Relaxed structures from a DFT study of Ni on Ge's site at the 90° Shockley partial in Ge (Fd-3m)

They can include metastable forms and reference structures, such as a clean host or a free molecule. Learned potentials proposed many of the starting structures, and made any amorphous part.

The defect in the dipole's cell (Ge575Ni, charge -2), relaxed in r2SCAN:
576
Lattice="19.6666 -19.7399 -0.006 21.9507 19.7399 -0.0039 0 0 16.0607" pbc="T T T"
Ge 17.172 -13.566 0.04
Ge 24.101 -13.56 0.034
Ge 19.486 -12.742 0.031
Ge 26.37 -12.693 0.025
Ge 12.453 -10.283 0.028
Ge 19.458 -10.279 -0.007
Ge 14.792 -9.448 -0.003
Ge 7.798 -6.94 0.045
Ge 10.131 -6.033 0.042
Ge 32.07 6.051 0.045
Ge 34.402 6.951 0.042
Ge 29.754 10.295 0.025
Ge 15.81 12.735 0.002
Ge 22.705 12.748 0.027
Ge 18.086 13.578 0.027
Ge 25.018 13.57 0.036
Ge 21.927 -16.855 0.085
Ge 17.266 -16.029 0.075
Ge 10.121 -3.511 0.056
Ge 33.167 -2.99 0.088
Ge 5.271 -2.866 0.093
Ge 39.547 -0.415 0.137
Ge 36.904 2.872 0.083
Ge 9.034 3.02 0.105
Ge 32.075 3.528 0.067
Ge 4.532 3.727 0.088
Ge 17.974 16.031 0.072
Ge 24.914 16.031 0.073
Ge 20.248 16.869 0.075
Ge 4.921 -0.405 0.228
Ge 2.566 0.422 0.168
Ge 37.152 0.401 0.175
Ge 9.493 0.637 0.498
Ge 32.696 -0.615 0.551
Ge 30.344 -0.659 1.544
Ge 11.851 0.652 1.534
Ge 16.464 -0.409 1.791
Ge 23.41 -0.405 1.847
Ge 18.826 0.415 1.846
Ge 25.767 0.422 1.79
Ge 29.776 -10.232 1.941
Ge 32.087 -7.096 1.939
Ge 25.228 -6.993 1.947
Ge 20.665 -6.161 1.949
Ge 27.528 -6.191 1.925
Ge 27.589 -3.753 1.891
Ge 20.778 -3.698 1.912
Ge 13.732 -3.626 1.907
Ge 29.898 -3.042 1.874
Ge 16.137 -2.859 1.902
Ge 23.111 -2.858 1.901
Ge 19.107 2.869 1.9
Ge 26.079 2.872 1.905
Ge 12.307 3.036 1.87
Ge 28.479 3.641 1.91
Ge 21.441 3.708 1.908
Ge 14.62 3.752 1.888
Ge 14.679 6.193 1.923
Ge 21.547 6.171 1.945
Ge 16.976 7.007 1.941
Ge 10.121 7.094 1.941
Ge 12.433 10.231 1.948
Ge 20.654 -13.565 2.043
Ge 15.99 -12.746 2.044
Ge 22.949 -12.735 2.035
Ge 15.969 -10.272 2.009
Ge 22.914 -10.279 1.994
Ge 18.298 -9.454 1.996
Ge 11.287 -9.419 2.038
Ge 25.206 -9.438 1.983
Ge 18.335 -6.987 1.958
Ge 11.303 -6.908 2.039
Ge 34.352 -6.234 2.03
Ge 13.664 -6.111 1.963
Ge 28.545 6.125 1.963
Ge 7.849 6.25 2.044
Ge 30.903 6.926 2.041
Ge 23.877 6.996 1.954
Ge 30.917 9.435 2.037
Ge 16.992 9.457 1.972
Ge 23.907 9.463 1.991
Ge 19.286 10.29 1.989
Ge 26.237 10.282 2.004
Ge 19.24 12.746 2.027
Ge 26.209 12.756 2.038
Ge 21.534 13.575 2.037
Ge 18.462 -16.851 2.089
Ge 20.756 -16.022 2.083
Ge 13.665 -13.586 2.06
Ge 6.584 -6.141 2.057
Ge 34.285 -3.802 2.085
Ge 6.506 -3.666 2.088
Ge 36.51 -2.882 2.097
Ge 8.825 -2.762 2.099
Ge 40.685 0.421 2.143
Ge 33.375 2.78 2.113
Ge 5.681 2.895 2.104
Ge 35.692 3.679 2.089
Ge 7.907 3.82 2.101
Ge 21.422 16.034 2.077
Ge 23.715 16.86 2.085
Ge 1.43 -0.418 2.157
Ge 36.138 -0.43 2.266
Ge 6.035 0.442 2.253
Ge 8.415 -0.319 2.441
Ge 33.764 0.341 2.486
Ge 12.943 -0.304 3.611
Ge 29.282 0.315 3.612
Ge 26.887 -0.416 3.773
Ge 15.344 0.424 3.781
Ge 28.632 -7.029 3.936
Ge 30.946 -6.323 3.934
Ge 24.117 -6.147 3.95
Ge 30.948 -3.921 3.903
Ge 17.284 -3.695 3.917
Ge 24.224 -3.687 3.912
Ge 19.645 -2.87 3.916
Ge 26.542 -2.864 3.889
Ge 12.566 -2.756 3.907
Ge 19.941 -0.415 3.863
Ge 22.293 0.429 3.862
Ge 29.65 2.769 3.908
Ge 15.676 2.872 3.889
Ge 22.572 2.885 3.916
Ge 17.993 3.701 3.911
Ge 24.931 3.708 3.918
Ge 11.257 3.922 3.902
Ge 18.092 6.162 3.945
Ge 11.262 6.324 3.938
Ge 13.577 7.031 3.938
Ge 24.101 -13.561 4.048
Ge 19.493 -12.736 4.047
Ge 26.37 -12.693 4.04
Ge 12.453 -10.28 4.045
Ge 19.461 -10.274 4.008
Ge 26.338 -10.259 3.995
Ge 14.793 -9.447 4.014
Ge 21.773 -9.446 3.997
Ge 28.629 -9.448 3.951
Ge 14.825 -6.963 3.975
Ge 21.806 -6.985 3.961
Ge 17.179 -6.162 3.961
Ge 25.032 6.175 3.959
Ge 20.405 6.996 3.957
Ge 27.384 6.977 3.974
Ge 13.579 9.449 3.956
Ge 20.431 9.456 3.992
Ge 27.413 9.462 4.009
Ge 15.867 10.268 3.992
Ge 22.743 10.285 4.003
Ge 29.752 10.298 4.043
Ge 15.831 12.702 4.037
Ge 22.704 12.748 4.04
Ge 18.098 13.57 4.046
Ge 25.017 13.57 4.049
Ge 21.925 -16.856 4.097
Ge 17.281 -16.02 4.094
Ge 17.181 -13.558 4.057
Ge 7.797 -6.938 4.061
Ge 10.131 -6.033 4.058
Ge 10.121 -3.511 4.072
Ge 33.167 -3.014 4.117
Ge 5.269 -2.865 4.105
Ge 36.925 2.88 4.11
Ge 9.033 3.019 4.12
Ge 32.089 3.528 4.087
Ge 4.53 3.727 4.101
Ge 32.074 6.051 4.061
Ge 34.406 6.955 4.06
Ge 17.996 16.023 4.097
Ge 24.912 16.032 4.086
Ge 20.265 16.866 4.1
Ge 4.915 -0.405 4.234
Ge 39.613 -0.412 4.181
Ge 2.557 0.421 4.171
Ge 37.262 0.42 4.243
Ge 9.49 0.636 4.514
Ge 32.723 -0.639 4.573
Ge 30.356 -0.656 5.54
Ge 11.849 0.651 5.55
Ge 16.467 -0.409 5.811
Ge 25.778 0.422 5.808
Ge 27.532 -6.185 5.939
Ge 20.78 -3.697 5.926
Ge 27.594 -3.745 5.903
Ge 13.732 -3.626 5.923
Ge 29.907 -3.04 5.891
Ge 16.138 -2.859 5.92
Ge 23.113 -2.855 5.916
Ge 23.418 -0.403 5.862
Ge 18.83 0.417 5.871
Ge 19.107 2.872 5.918
Ge 26.085 2.873 5.919
Ge 12.306 3.035 5.886
Ge 28.486 3.64 5.924
Ge 21.441 3.709 5.93
Ge 14.619 3.75 5.904
Ge 14.679 6.19 5.942
Ge 15.97 -10.271 6.025
Ge 22.917 -10.275 6.01
Ge 29.775 -10.231 5.956
Ge 18.3 -9.452 6.012
Ge 25.208 -9.434 5.998
Ge 32.086 -7.09 5.953
Ge 18.336 -6.986 5.973
Ge 25.231 -6.989 5.961
Ge 20.666 -6.16 5.965
Ge 34.358 -6.245 6.047
Ge 13.664 -6.111 5.979
Ge 28.548 6.125 5.976
Ge 21.546 6.172 5.963
Ge 16.979 7 5.961
Ge 23.876 6.997 5.973
Ge 10.12 7.094 5.956
Ge 16.997 9.446 5.998
Ge 23.906 9.464 6.009
Ge 12.431 10.235 5.96
Ge 19.29 10.285 6.006
Ge 26.235 10.283 6.021
Ge 19.249 12.74 6.047
Ge 18.474 -16.847 6.109
Ge 20.764 -16.017 6.1
Ge 13.668 -13.586 6.077
Ge 20.66 -13.561 6.06
Ge 15.993 -12.744 6.061
Ge 22.953 -12.731 6.051
Ge 11.288 -9.418 6.054
Ge 11.303 -6.907 6.055
Ge 6.581 -6.138 6.072
Ge 34.296 -3.815 6.109
Ge 6.503 -3.664 6.103
Ge 36.518 -2.887 6.111
Ge 8.823 -2.761 6.114
Ge 33.383 2.772 6.132
Ge 5.678 2.895 6.119
Ge 35.698 3.678 6.109
Ge 7.905 3.819 6.115
Ge 7.848 6.25 6.059
Ge 30.907 6.923 6.058
Ge 30.919 9.434 6.051
Ge 26.207 12.758 6.054
Ge 21.541 13.571 6.056
Ge 21.433 16.028 6.099
Ge 23.723 16.859 6.104
Ge 1.462 -0.416 6.182
Ge 40.738 0.429 6.176
Ge 36.164 -0.432 6.277
Ge 6.025 0.441 6.266
Ge 8.409 -0.318 6.455
Ge 33.791 0.331 6.503
Ge 12.94 -0.304 7.626
Ge 29.315 0.323 7.63
Ge 26.916 -0.414 7.784
Ge 15.339 0.424 7.795
Ge 28.636 -7.026 7.949
Ge 30.949 -6.315 7.95
Ge 30.963 -3.912 7.921
Ge 17.289 -3.694 7.933
Ge 24.228 -3.684 7.925
Ge 19.652 -2.868 7.933
Ge 26.546 -2.859 7.902
Ge 12.565 -2.756 7.922
Ge 19.959 -0.414 7.885
Ge 22.322 0.426 7.89
Ge 29.665 2.777 7.921
Ge 15.674 2.871 7.905
Ge 22.581 2.883 7.934
Ge 17.992 3.7 7.929
Ge 24.942 3.702 7.939
Ge 11.255 3.923 7.917
Ge 19.463 -10.273 8.024
Ge 26.34 -10.257 8.01
Ge 14.794 -9.447 8.029
Ge 21.775 -9.444 8.013
Ge 28.63 -9.445 7.965
Ge 14.827 -6.962 7.991
Ge 21.809 -6.983 7.976
Ge 17.181 -6.161 7.977
Ge 24.12 -6.144 7.965
Ge 18.093 6.16 7.965
Ge 25.036 6.171 7.976
Ge 11.262 6.326 7.953
Ge 13.576 7.035 7.953
Ge 20.404 6.997 7.975
Ge 27.389 6.971 7.991
Ge 13.576 9.456 7.972
Ge 20.432 9.457 8.011
Ge 27.415 9.458 8.025
Ge 15.866 10.272 8.011
Ge 22.743 10.286 8.021
Ge 21.928 -16.854 8.116
Ge 17.283 -16.02 8.111
Ge 17.183 -13.558 8.073
Ge 24.102 -13.559 8.064
Ge 19.494 -12.735 8.062
Ge 26.371 -12.692 8.056
Ge 12.455 -10.281 8.06
Ge 7.796 -6.936 8.074
Ge 10.13 -6.032 8.072
Ge 10.119 -3.51 8.087
Ge 33.188 -3.02 8.136
Ge 5.271 -2.864 8.124
Ge 36.93 2.875 8.128
Ge 9.032 3.02 8.135
Ge 32.104 3.518 8.115
Ge 4.532 3.728 8.118
Ge 32.079 6.044 8.076
Ge 34.408 6.953 8.076
Ge 29.752 10.3 8.055
Ge 15.829 12.706 8.061
Ge 22.706 12.748 8.06
Ge 18.1 13.566 8.059
Ge 25.018 13.571 8.068
Ge 17.997 16.016 8.115
Ge 24.915 16.033 8.106
Ge 20.265 16.864 8.113
Ge 39.627 -0.412 8.186
Ge 2.565 0.422 8.201
Ge 4.92 -0.404 8.259
Ge 37.286 0.416 8.251
Ge 9.488 0.637 8.527
Ge 32.802 -0.638 8.612
Ge 30.425 -0.657 9.54
Ge 11.848 0.651 9.564
Ge 16.464 -0.409 9.823
Ge 20.789 -3.695 9.943
Ge 27.601 -3.743 9.911
Ge 13.732 -3.626 9.938
Ge 29.908 -3.028 9.904
Ge 16.137 -2.859 9.934
Ge 23.127 -2.855 9.935
Ge 23.463 -0.406 9.892
Ge 18.826 0.416 9.881
Ge 25.849 0.411 9.85
Ge 19.108 2.87 9.932
Ge 26.103 2.869 9.94
Ge 12.305 3.035 9.901
Ge 28.504 3.628 9.949
Ge 21.442 3.71 9.943
Ge 14.617 3.752 9.919
Ge 15.97 -10.274 10.04
Ge 22.917 -10.276 10.025
Ge 29.776 -10.227 9.971
Ge 18.3 -9.453 10.027
Ge 25.209 -9.433 10.013
Ge 32.086 -7.079 9.972
Ge 18.338 -6.986 9.989
Ge 25.234 -6.988 9.976
Ge 20.67 -6.159 9.98
Ge 27.534 -6.182 9.951
Ge 13.665 -6.11 9.994
Ge 28.554 6.118 9.993
Ge 14.678 6.192 9.956
Ge 21.547 6.172 9.978
Ge 16.977 7.003 9.977
Ge 23.878 6.997 9.987
Ge 10.121 7.098 9.972
Ge 16.995 9.449 10.015
Ge 23.907 9.463 10.024
Ge 12.429 10.244 9.977
Ge 19.288 10.288 10.023
Ge 26.237 10.283 10.036
Ge 18.469 -16.851 10.127
Ge 20.761 -16.02 10.117
Ge 13.665 -13.6 10.09
Ge 20.658 -13.563 10.076
Ge 15.989 -12.749 10.074
Ge 22.952 -12.732 10.067
Ge 11.289 -9.416 10.067
Ge 11.303 -6.906 10.069
Ge 34.354 -6.226 10.067
Ge 6.583 -6.14 10.088
Ge 6.505 -3.665 10.12
Ge 36.503 -2.896 10.114
Ge 8.824 -2.761 10.13
Ge 33.392 2.679 10.139
Ge 5.68 2.896 10.136
Ge 35.68 3.659 10.121
Ge 7.906 3.821 10.131
Ge 7.849 6.252 10.074
Ge 30.907 6.933 10.064
Ge 30.919 9.439 10.061
Ge 19.244 12.743 10.066
Ge 26.209 12.757 10.07
Ge 21.537 13.574 10.073
Ge 21.429 16.031 10.116
Ge 23.72 16.86 10.122
Ge 34.26 -3.796 10.172
Ge 1.448 -0.416 10.206
Ge 40.714 0.422 10.203
Ge 36.174 -0.439 10.257
Ge 6.033 0.443 10.287
Ge 8.413 -0.318 10.472
Ge 33.813 0.206 10.654
Ge 12.94 -0.304 11.64
Ge 29.503 0.291 11.699
Ge 27.023 -0.438 11.826
Ge 15.339 0.425 11.809
Ge 30.986 -3.863 11.937
Ge 17.288 -3.694 11.947
Ge 24.241 -3.685 11.944
Ge 19.651 -2.87 11.945
Ge 26.57 -2.871 11.927
Ge 12.565 -2.756 11.937
Ge 19.951 -0.415 11.89
Ge 22.309 0.427 11.888
Ge 29.702 2.77 11.943
Ge 15.674 2.872 11.919
Ge 22.581 2.883 11.945
Ge 17.992 3.701 11.942
Ge 24.942 3.704 11.948
Ge 11.256 3.924 11.932
Ge 19.461 -10.276 12.039
Ge 26.343 -10.252 12.025
Ge 14.796 -9.445 12.043
Ge 21.774 -9.446 12.028
Ge 28.634 -9.433 11.98
Ge 14.827 -6.961 12.005
Ge 21.811 -6.984 11.991
Ge 28.643 -7.01 11.964
Ge 30.952 -6.276 11.962
Ge 17.181 -6.161 11.991
Ge 24.125 -6.146 11.981
Ge 18.093 6.16 11.979
Ge 25.036 6.172 11.989
Ge 11.261 6.326 11.967
Ge 13.575 7.035 11.967
Ge 20.404 6.998 11.989
Ge 27.39 6.972 12.002
Ge 13.575 9.455 11.984
Ge 20.431 9.458 12.027
Ge 27.416 9.458 12.039
Ge 15.862 10.275 12.027
Ge 22.743 10.286 12.036
Ge 21.928 -16.854 12.132
Ge 17.271 -16.028 12.126
Ge 17.176 -13.565 12.087
Ge 24.103 -13.558 12.08
Ge 19.489 -12.739 12.078
Ge 26.373 -12.688 12.071
Ge 12.458 -10.276 12.073
Ge 7.798 -6.939 12.091
Ge 10.131 -6.033 12.088
Ge 10.12 -3.511 12.102
Ge 5.27 -2.865 12.14
Ge 33.126 -2.737 12.088
Ge 36.916 2.86 12.136
Ge 32.114 3.554 12.08
Ge 4.533 3.729 12.134
Ge 32.082 6.064 12.074
Ge 34.409 6.962 12.083
Ge 29.754 10.296 12.071
Ge 15.821 12.711 12.073
Ge 22.705 12.748 12.074
Ge 18.092 13.573 12.078
Ge 25.017 13.57 12.083
Ge 17.985 16.025 12.121
Ge 24.914 16.032 12.121
Ge 20.257 16.865 12.131
Ge 39.595 -0.416 12.223
Ge 2.564 0.422 12.217
Ge 9.033 3.02 12.15
Ge 4.92 -0.405 12.274
Ge 37.229 0.394 12.275
Ni 32.517 -0.506 12.472
Ge 9.491 0.637 12.544
Ge 11.85 0.652 13.579
Ge 30.533 -0.666 13.732
Ge 16.463 -0.409 13.837
Ge 25.814 0.411 13.819
Ge 27.608 -3.754 13.946
Ge 29.912 -3.03 13.941
Ge 16.137 -2.859 13.948
Ge 23.121 -2.858 13.944
Ge 23.439 -0.407 13.881
Ge 18.825 0.416 13.892
Ge 19.107 2.87 13.946
Ge 26.099 2.865 13.945
Ge 12.306 3.036 13.916
Ge 28.501 3.631 13.949
Ge 14.618 3.752 13.933
Ge 22.916 -10.278 14.04
Ge 29.774 -10.226 13.984
Ge 18.296 -9.457 14.042
Ge 25.207 -9.437 14.029
Ge 32.077 -7.081 13.973
Ge 18.335 -6.99 14.003
Ge 25.233 -6.993 13.993
Ge 20.667 -6.162 13.994
Ge 27.533 -6.189 13.973
Ge 13.664 -6.111 14.008
Ge 20.784 -3.698 13.955
Ge 13.732 -3.626 13.952
Ge 21.441 3.709 13.955
Ge 28.553 6.118 14.004
Ge 14.678 6.192 13.97
Ge 21.547 6.172 13.991
Ge 16.977 7.002 13.992
Ge 23.878 6.998 14
Ge 10.12 7.098 13.986
Ge 16.994 9.449 14.028
Ge 23.907 9.464 14.038
Ge 12.429 10.243 13.987
Ge 19.286 10.29 14.038
Ge 26.237 10.282 14.05
Ge 18.467 -16.851 14.139
Ge 20.759 -16.02 14.132
Ge 13.651 -13.603 14.1
Ge 20.657 -13.564 14.09
Ge 15.98 -12.756 14.088
Ge 22.951 -12.733 14.081
Ge 15.965 -10.279 14.054
Ge 11.288 -9.418 14.082
Ge 11.303 -6.907 14.084
Ge 34.325 -6.184 14.053
Ge 6.583 -6.14 14.103
Ge 6.505 -3.666 14.134
Ge 34.23 -3.73 14.06
Ge 36.484 -2.884 14.124
Ge 8.824 -2.762 14.145
Ge 33.326 2.767 14.136
Ge 35.667 3.652 14.126
Ge 7.907 3.821 14.146
Ge 7.849 6.252 14.089
Ge 30.91 6.923 14.078
Ge 30.92 9.433 14.08
Ge 19.242 12.746 14.078
Ge 26.209 12.756 14.084
Ge 21.537 13.573 14.087
Ge 21.426 16.029 14.128
Ge 23.718 16.859 14.136
Ge 35.982 -0.455 14.246
Ge 1.448 -0.418 14.221
Ge 40.715 0.425 14.213
Ge 5.681 2.896 14.151
Ge 6.033 0.442 14.301
Ge 33.477 0.278 14.377
Ge 8.414 -0.318 14.488
Ge 12.94 -0.304 15.655
Ge 29.274 0.307 15.67
Ge 26.885 -0.426 15.827
Ge 15.339 0.424 15.823
Ge 26.54 -2.872 15.936
Ge 19.95 -0.416 15.902
Ge 22.308 0.426 15.897
Ge 15.675 2.872 15.933
Ge 11.257 3.924 15.947
Ge 26.339 -10.259 16.041
Ge 21.77 -9.45 16.043
Ge 28.63 -9.448 15.997
Ge 14.825 -6.963 16.02
Ge 21.805 -6.988 16.006
Ge 28.635 -7.03 15.984
Ge 30.95 -6.328 15.984
Ge 17.18 -6.163 16.006
Ge 24.116 -6.15 15.995
Ge 30.957 -3.929 15.957
Ge 17.287 -3.695 15.961
Ge 24.222 -3.691 15.959
Ge 19.65 -2.871 15.959
Ge 12.565 -2.756 15.952
Ge 29.643 2.762 15.963
Ge 22.579 2.883 15.957
Ge 17.992 3.699 15.956
Ge 24.94 3.703 15.956
Ge 18.093 6.159 15.993
Ge 25.036 6.171 16.001
Ge 11.262 6.327 15.982
Ge 13.576 7.037 15.981
Ge 20.404 6.997 16.003
Ge 27.389 6.972 16.015
Ge 13.574 9.457 15.996
Ge 20.432 9.458 16.039
Ge 15.856 10.291 16.03
Ge 27.415 9.458 16.053
Ge 22.743 10.285 16.05
